DFT results

1. Ag4PtCu4 in I4/mmm: GGA-PBEsol (remark: doubtful: the cell and its end members may not have kept one structure) enthalpy of mixing ΔH_mix from the I4/mmm end members Pt5Ag4 and Cu5Ag4 -34.94 meV/atom